Formula & Space group & Functional & Atomic volume [A^3/atom] \\
\hline
Cd2Zn3S2Te3 & Cm & PBEsol & 26.6 \\